Simulation summary

compound & symmetry & theory & E$_{form}$ [eV per atom] \\
\hline
ZnGa$_2$SnAs$_2$P$_2$ & C2, No. 5 & r2SCAN+rVV10 & -0.4 \\
TiNi$_2$Cu & I4/mmm, No. 139 & r²SCAN & -0.3 \\
AgCdZnAlS4 & I-4 & r2SCAN+rVV10 & -0.9 \\
Tl2ThBr6 & C2/c & r2SCAN+rVV10 & -1.6 \\
β-NaFeO2-type magnesium tin nitride & - & HSE & -0.4 \\
Mg$_6$B$_{14}$O$_{26}$(SO$_4$) & R3, No. 146 & r²SCAN & -2.6 \\
OsIr$_2$ & P3$_1$12, No. 151 & r2SCAN+rVV10 & 0.0 \\
Cs$_2$CaCdCl$_6$ & Fm$\bar{3}$m, No. 225 & r2SCAN+rVV10 & -2.3 \\